compound; system; method; remark; result
atomic Rh adsorbed on Rh(211) precovered with 15.0 O per nm²; 1.07 nm² cell; optB88-vdW//rev-vdW-DF2; "the same calculation in rev-vdW-DF2 missed its lab check on clean surfaces; the surface itself rearranges; the layer rearranges into a higher form than its reference, and a lower one may exist; the search may have missed a lower arrangement of the layer"; "formation energy relative to the Rh bulk phase 0.26 eV; adsorption energy penalty vs. the clean surface (positive = weaker binding) -0.12 eV"
SiHCl₂ on tetragonal WSi₂(112), Si-terminated, precovered with CH₃ (4.8 nm⁻²); 1.24 nm² of surface per periodic cell; rev-vdW-DF2; "this method missed its lab check on clean surfaces; the surface itself rearranges; the layer rearranges into a higher form than its reference, and a lower one may exist"; formation energy relative to HCl(g), SiH₄(g) and H₂(g) -1.80 eV
SiH3SiH2SiH2 adsorbed on Si-terminated NbSi2(10-12) precovered with 6.5 Br per nm²; 1.53 nm² cell; r²SCAN+rVV10//rev-vdW-DF2; "the same calculation in rev-vdW-DF2 missed its lab check on clean surfaces; the surface itself rearranges; an adsorbed state may be short-lived"; "formation energy ΔEf with respect to gaseous SiH₄ and H₂ -0.27 eV; adsorption energy penalty vs. the clean surface (positive = weaker binding) 1.48 eV"
a-La₂O₃/a-HfO₂ interface with a nearby oxygen vacancy; 5.7 Å into a-La₂O₃ from interface 1, 4 La neighbors, EF = E_VBM(a-La₂O₃), O₂ molecule reference; HSE; "one site in one model; the defect moves or rebonds away from this site; not converged with the cell's size; a lower structure may be missing; not checked against measurements"; E_form(q = +2) -2.07 eV